Simulation summary

Calculations on a surface Ru atom (bonded to 9 Ru, and to C of the adsorbate; level with the adsorbate-free surface's top heavy atom) beside the adsorbed product of the step aniline → NHPh* + H* (aniline dissociates at a bond to H) on bare Ru(0001) (coverage 0.99 per nm²) with r²SCAN ΔSCF on r²SCAN+rVV10 geometries (remark: its lab check passed, but had no case like this; the product may have lower forms) yield a BE(Ru 3d5/2) relative to the Fermi edge with single-line experimental calibration of 279.73 eV, a Ru 3d5/2 BE shift from the substrate signal of -0.27 eV, an initial-state contribution to the Ru 3d5/2 core-level shift relative to the substrate peak of -0.24 eV and a relaxation contribution to the Ru 3d5/2 chemical shift with respect to the substrate peak of -0.03 eV.
Calculations on the reaction O-GaMe2* + O3 → O-GaMe(CH2-OOOH)* (oxidant's insertion; following O-H* + GaMe3 → O-GaMe2* + CH4; the grafted Ga is bonded to one O and one OH of the surface) on hydroxylated (101) surface of α-cristobalite SiO<sub>2</sub>, 4.9 OH nm⁻², all single silanols (1.63 nm² cell) with transition-state theory on ωB97M-V//r²SCAN+rVV10 (remark: not checked against measurements; an electron probably moves on adsorption; one determinant describes ozone poorly; the surface has already gained unpaired spins) yield a log10 k<sub>ads</sub>→TS (k in s⁻¹) at 100 °C of 2.1, a log10 k<sub>ads</sub>→TS (k in s⁻¹) at 200 °C of 4.1, a log10 k<sub>ads</sub>→TS (k in s⁻¹) at 300 °C of 5.5 and a log10 k<sub>ads</sub>→TS (k in s⁻¹) at 400 °C of 6.5.
With ωB97X-D3(BJ), we obtain for the ligand-exchange pathway from SiF<sub>4</sub> + BH<sub>3</sub> to SiHF<sub>3</sub> + BH<sub>2</sub>F in the gas phase a bond length r(Si–F) (reactant 1, reacting bond) of 1.57 Å, a Mayer bond order of the reacting Si-F bond in the first reactant of 1.20, a Si Hirshfeld charge (first reactant) of 0.69 e, a length of the reacting B–H bond in the second reactant of 1.20 Å, a B–H Mayer bond order in the second reactant (reacting bond) of 0.98 and a Hirshfeld charge on B in the second reactant of 0.18 e.
Calculations on Gd,Ga-codoped polar orthorhombic (Pca2_1) Hf<sub>0.5</sub>Zr<sub>0.5</sub>O<sub>2</sub> with Gd on 3.12% and Ga on 3.12% of the cation sites and compensating vacancies on 1.56% of the O sites (stress-free, one quasi-random Hf15Zr15GdGaO63 cell, uniform polarization reversal with the polar and spacer layers swapping roles) with r²SCAN+rVV10 (remark: 4f levels left out) yield a volume per cation site at the transition state of 33.67 Å3 and a theoretical E<sub>g</sub> (at the transition state) of 4.18 eV.
With DFT (r2SCAN), we obtain for Li/In co-substituted wurtzite ZnO with cation-site fractions of 4.17% Li and 4.17% In (stress-free, one quasi-random Zn44Li2In2O48 cell) (remark: not checked against measurements) a thickness-mode electromechanical coupling coefficient kt² of 9.2 %.
With LAK ΔSCF on r²SCAN geometries, we obtain for an O atom (bonded to 1 Al at 1.80 Å, 1 W at 2.01 Å and 1 Zr at 2.20 Å; bonded to the added Al; 1.9 Å into the orthorhombic Hf0.5Zr0.5O2 from the electrode's outer plane that the polarization points towards) at Al on Zr's site (3.1 Å into the orthorhombic Hf0.5Zr0.5O2 from the electrode's outer plane that the polarization points towards) in a stack of orthorhombic-phase Hf<sub>0.5</sub>Zr<sub>0.5</sub>O<sub>2</sub> layer contacted on both sides by W(001), with oxygen added at 6.0 atoms nm⁻² (remark: atoms' shifts narrowly missed their lab check; one small model of the interface; the stack has a lower, rebuilt form; the shift's zero is unsure by a few tenths of an eV) a core-level O 1s binding-energy shift (relative to the mean line 3 to 5.5 Å from the metal in the orthorhombic Hf0.5Zr0.5O2 without the defect) of -0.50 eV.
With ωB97X-D3(BJ), we obtain for gaseous GeMe3(NSi2H6)⁺ (doublet, cation of: (disilylamino)trimethylgermane) a ZPE correction of 4.557 eV.
Calculations on an O atom (bonded to 2 In and 1 Zn; 3.41 Å from the defect) at interstitial H (charge -1; as a hydroxyl; nearest metals Zn at 2.3 Å, Zn at 2.4 Å, In at 2.7 Å, In at 2.7 Å and In at 3.1 Å) in amorphous phase of In-Ga-Zn-O with 5:1:6 cation stoichiometry with LAK on r²SCAN geometries (remark: such values missed their lab check; a learned potential made the glass; metals trap two of the electrons, and in HSE06 such forms are almost never as stable as charge +1; includes a lasting rearrangement of the glass) yield a ¹⁷O quadrupole coupling C_Q (eQV_zz/h) of 2.86 MHz.
With DFT (PBEsol), we obtain for Mg/Ta co-substituted wurtzite AlN with cation-site fractions of 16.7% Mg and 8.33% Ta ((0001) film at +3% biaxial strain, one quasi-random Al36Mg8Ta4N48 cell) (remark: not checked against measurements) a unit-cell edge length a of 3.284 Å and a lattice parameter c of 4.878 Å.
With hybrid DFT (HSE06), we obtain for a Cu–vacancy defect pair (Cu<sub>Zn</sub>–Va<sub>O</sub>) in wurtzite ZnO (charge +2, spin 1/2, about Cs symmetry, nucleus: Zn with 4 O at 1.95 to 2.01 Å, 3.15 Å from the atom with the most spin, mean of 2 alike) (remark: the isotropic part lacks core polarization) a principal component of A(⁶⁷Zn) with the smallest absolute value of 0.12 MHz, a ⁶⁷Zn HFC tensor eigenvalue of intermediate magnitude of -0.22 MHz and a ⁶⁷Zn HFC tensor eigenvalue of greatest magnitude of 2.05 MHz.
With RPBE on r²SCAN geometries, we obtain for W in solid solution in tetragonal Ti<sub>2</sub>N in P4<sub>2</sub>/mnm (rich limits set by the pure elements or spontaneous vacancies, ignoring other compounds) (remark: the same calculation in r2SCAN missed its lab check) an equilibrium E<sub>a</sub> for Ti-vacancy-assisted diffusion from the ground-state site, Ti-rich of 6.64 eV and an activation energy for Ti-vacancy-mediated diffusion at equilibrium under N-rich conditions, referenced to the most stable site of 4.86 eV.
With r²SCAN-D4//ωB97X-D3(BJ), we obtain for gaseous Mo(CO)2(CNMe)⁺ (doublet, cation of: dicarbonyl(methyl isocyanide)molybdenum) (remark: a ground state's spin is unsure) an electronic spin-state splitting E<sub>quartet</sub> − E<sub>doublet</sub> of 0.38 eV.
Calculations on gaseous Mg(SH) (name: (sulfanyl)magnesium) with binary-encounter-Bethe (BEB) theory on Hartree-Fock orbitals with an ωB97M-V threshold (remark: not checked against measurements) yield a maximum total ionisation cross section by electron impact of 8.17 Å² and an electron impact energy at maximum σ<sub>ion</sub> of 48 eV.
With hybrid DFT (HSE06), we obtain for Cu in an interstitial position in 3C-SiC (with the pure elements as reservoirs) (remark: a lower state may be missing; not checked against measurements) a formation energy with the Fermi level at midgap of 4.21 eV, a preferred defect charge q with the electron chemical potential at mid-gap of 1 e and a ΔE<sub>f</sub>(q = +1) with the Fermi energy at the VBM of 3.10 eV.
Calculations on a C atom (in C4H8O; bonded to 3 H and C) of reacted butanal (inserted into a surface Si-Si bond) on Si(100)-(2×1), with one Cl on each dimer atom (coverage 0.85 per nm²) with r²SCAN ΔSCF on r²SCAN+rVV10 geometries (remark: other products may be lower) yield a C 1s binding energy (referenced to the vacuum level of the adsorbate-free surface, calibrated to one measured line) of 289.94 eV.
With HSE06 on r²SCAN+rVV10 geometries, we obtain for an unsupported 8-cation-layer (001) slab cleaved from ferroelectric o-ZrO<sub>2</sub> (Pca21) (polar axis c, with 2 H2O taken up on each face and 1 × (H⁺ taken off on the positive face and H⁺ added on the negative face) per 27 Å² cell) (remark: not checked against measurements; sensitive to the arrangement of H) a vacuum level difference between the polar faces (positive minus negative) of 0.82 eV.
Calculations on the Mn–S bond in gas-phase MnS with r²SCAN-D4//ωB97X-D3(BJ) (remark: not checked against measurements) yield a BDE(0 K) of 3.77 eV.
With LAK ΔSCF on r²SCAN geometries, we obtain for the metal atom (of those within 4 Å) whose 1s level changes most at an O vacancy (charge +2) in amorphous phase of In-Ga-Zn-O with 1:1:2 cation stoichiometry (remark: not checked against measurements; a learned potential made the glass; without the cell's charged background, about 0.2 eV higher per unit of positive charge; some sites include a lasting rearrangement of the glass) a Zn 2p core-level shift (CLS) averaged over 9 Zn sites and referenced to the mean Zn binding energy in the defect-free film of 0.72 eV, a lower end of the range of Zn 2p binding-energy shifts ΔE<sub>b</sub> at 9 Zn sites (zero at the Zn mean of the film without defects) of 0.50 eV and a XPS binding-energy shift of Zn 2p from the zinc average in the defect-free film (highest value among 9 sites where the probed atom is Zn) of 0.95 eV.
Calculations on Pt(CH2) adsorbed on Si-terminated PtSi(011) (axes b < a < c) with r²SCAN+rVV10//rev-vdW-DF2 (remark: the same calculation in rev-vdW-DF2 missed its lab check) yield an E<sub>form</sub> (ref. Pt(s), CH<sub>4</sub>(g), H<sub>2</sub>(g)) of 1.16 eV.
Calculations on one HCl molecule in hydrogenated amorphous silicon carbonitride (SiCN:H) with 21% H (modelled as Si46N32C26H28) with r²SCAN on r²SCAN+rVV10 geometries (remark: not checked against measurements; the glass is a bond-switching model; for the intact gas, which may also react with the glass; in some cells counted from a lower form of the glass) yield a median over 5 cells of the minimum solution energy (relative to the free gas, negative if bound) of -0.27 eV.
With LAK on r²SCAN geometries, we obtain for an O atom (bonded to 1 In and 2 Zn; 3.50 Å from the defect) at interstitial H (charge -1; as H on metal; nearest metals Zn at 1.7 Å, In at 1.8 Å, In at 3.1 Å, Zn at 3.1 Å and In at 3.3 Å) in amorphous InZnO_x (In/Zn = 1/1) (remark: such values missed their lab check; a learned potential made the glass; usually not the lowest form at this charge; includes a lasting rearrangement of the glass) a ¹⁷O quadrupole coupling C_Q (eQV_zz/h) of 3.89 MHz.
Calculations on a Zn atom (bonded to 4 O at 1.88 to 2.11 Å) in amorphous In-Ga-Zn oxide (In:Ga:Zn = 3:1:1) (defect-free, quenched sample 2) with HSE06 on r²SCAN geometries (remark: such values missed their lab check; a learned potential made the glass) yield a C_Q (e²qQ/h) of ⁶⁷Zn of 25.8 MHz.
With DFT (PBEsol), we obtain for the band of the O-H stretch of hydrogen-bonded OH bonded to two Hf (the higher in wavenumber of 2 such; one mode per cell) at the reacting site after the step O-H* + HfI4 → O-HfI3* + HI on hydroxylated monoclinic HfO2(-111), with 2.3 terminal OH and 2.3 bridging OH per nm² (1.3 nm² cell) (remark: not checked against measurements; the product may have lower forms) an infrared intensity per cell for polarization perpendicular to the surface of 13 km/mol.
Calculations on the aqueous conversion of [Hg(C2O4)(H2O)3] (distorted square pyramidal, singlet, ligand bound by 2 carboxyl O) to [Hg(C2HO4)(OH)(H2O)] (T-shaped, singlet, ligand bound by 1 carboxyl O, protonated at carboxyl O) (balanced by liquid water; ligand, in any protonation state: oxalate) with PBE0-D3(BJ)/SMD//B3LYP-D4 with no outer waters (remark: not checked against measurements) yield a standard free energy change ΔG° at 25 °C of -11.9 kJ/mol.